Task: estimate the PBEsol result for the (010) surface of La$_3$Au$_4$Sn$_2$ (space group C2/m, No. 12) (7.0 Å thin film).
Answer: electronic density of states near the Fermi level (within about 0.2 eV) 0.580 states/eV per atom

Q: What does rMS-RPBEl give for the (001) surface of BaRhIn$_2$ (space group Cmcm, No. 63) (12.0 Å thin film)?
A: The electronic density of states near the Fermi level (within about 0.2 eV) is 0.546 states/eV per atom.

Q: What does PBEsol give for the (100) surface of HfPdCuSi$_2$ (space group I$\bar{4}$m2, No. 119) (7.5 Å thin film)?
A: The electronic density of states near the Fermi level (within about 0.2 eV) is 0.378 states/eV per atom.

Task: estimate the PBEsol result for a (110) slab of Nb$_4$VC$_5$ (thickness ≈ 9 Å, indexed as {321} in the underlying cubic cell, Ta substituted for the outermost Nb).
Answer: electronic density of states near the Fermi level (within about 0.2 eV) 0.496 states/eV per atom

Task: estimate the HSE06 result for the (010) surface of CaMg$_3$Zn (space group P2$_1$/m, No. 11) (8.5 Å thin film) (remark: doubtful).
Answer: electronic density of states near the Fermi level (within about 0.2 eV) 0.371 states/eV per atom

Q: What does vdW-DF-cx give for Hf2NiSi2 (space group P4/mbm)?
A: The electronic density of states near the Fermi level (within about 0.2 eV) is 0.395 states/eV per atom.

Task: estimate the r²SCAN result for the (110) surface of PtNiSb4 (space group P2/m) (12.6 Å film).
Answer: electronic density of states near the Fermi level (within about 0.2 eV) 0.278 states/eV per atom

Q: What does r²SCAN give for the (10$\bar{1}$0) surface of C14 Laves phase KAg$_2$ (9.9 Å thin film)?
A: The electronic density of states near the Fermi level (within about 0.2 eV) is 0.329 states/eV per atom.

Q: What does PBEsol give for the (110) surface of Y$_2$Pt$_6$Si (space group C2/m, No. 12) (9.5 Å thin film)?
A: The electronic density of states near the Fermi level (within about 0.2 eV) is 0.494 states/eV per atom.

Task: estimate the r²SCAN result for the (001) surface of Ti2TaSi6 (space group C222) (6.5 Å film).
Answer: electronic density of states near the Fermi level (within about 0.2 eV) 0.885 states/eV per atom

Task: estimate the WC result for the (11$\bar{2}$0) surface of ordered LaAs$_{0.5}$Sb$_{0.5}$ (space group P6$_3$/mmc, No. 194) (11.0 Å thin film).
Answer: electronic density of states near the Fermi level (within about 0.2 eV) 0.361 states/eV per atom

Task: estimate the mBEEF result for Y2SiSe (space group R-3m).
Answer: electronic density of states near the Fermi level (within about 0.2 eV) 0.138 states/eV per atom

Task: estimate the r²SCAN+D3(BJ)-ATM result for the (100) surface of ZrPd$_7$As$_2$ (space group I4/mmm, No. 139) (6.1 Å thin film).
Answer: electronic density of states near the Fermi level (within about 0.2 eV) 0.584 states/eV per atom

Q: What does optPBE-vdW give for a 2D sheet of GeSeTe (space group P2$_1$/m, No. 11) (2 monolayers)?
A: The electronic density of states near the Fermi level (within about 0.2 eV) is 0.044 states/eV per atom.

Q: What does HSE06 give for the (100) surface of VMo$_4$ (space group C2/m, No. 12) (6.3 Å thin film)?
A: The electronic density of states near the Fermi level (within about 0.2 eV) is 0.594 states/eV per atom.

Q: What does HSE06 give for the (100) surface of HfCoSi (space group P4/nmm, No. 129) (5.5 Å thin film)?
A: The electronic density of states near the Fermi level (within about 0.2 eV) is 0.563 states/eV per atom.

Q: What does vdW-DF-cx give for a (110) slab of ZrRhCuIn (roughly 9 Å in thickness, outermost Cu sites occupied by Au)?
A: The electronic density of states near the Fermi level (within about 0.2 eV) is 0.711 states/eV per atom.

Task: estimate the HSE06 result for the (001) surface of Ta$_5$Nb$_6$Pd (space group Immm, No. 71) (20.6 Å thin film).
Answer: electronic density of states near the Fermi level (within about 0.2 eV) 0.801 states/eV per atom

Q: What does LDA give for the (110) surface of rock-salt tin arsenide (space group Fm$\bar{3}$m, No. 225) (4.0 Å thin film)?
A: The electronic density of states near the Fermi level (within about 0.2 eV) is 0.832 states/eV per atom.

Q: What does SOGGA give for a (110) slab of barium vanadium sulfide (BaVS$_3$) (roughly 11 Å in thickness, outermost S sites occupied by O)?
A: The electronic density of states near the Fermi level (within about 0.2 eV) is 0.500 states/eV per atom, the spin polarization near the Fermi level is 68.39 % and the largest atomic spin magnetic moment is 0.557 μB.

Task: estimate the r²SCAN+SOC result for the (010) surface of Y$_6$P$_5$As (space group C2/m, No. 12) (11.9 Å thin film).
Answer: electronic density of states near the Fermi level (within about 0.2 eV) 0.102 states/eV per atom

Task: estimate the PBEsol result for the (110) surface of Ti$_3$Ni$_2$ (space group P4/mmm, No. 123) (4.2 Å thin film).
Answer: electronic density of states near the Fermi level (within about 0.2 eV) 1.224 states/eV per atom

Task: estimate the optB88-vdW result for the (100) surface of ScRhPtIn (space group I$\bar{4}$m2, No. 119) (12.8 Å thin film).
Answer: electronic density of states near the Fermi level (within about 0.2 eV) 0.440 states/eV per atom

Task: estimate the r²SCAN+SOC result for the (10$\bar{1}$0) surface of Mg$_3$Y$_3$Pd$_2$Au (space group P$\bar{6}$2m, No. 189) (6.4 Å thin film).
Answer: electronic density of states near the Fermi level (within about 0.2 eV) 0.805 states/eV per atom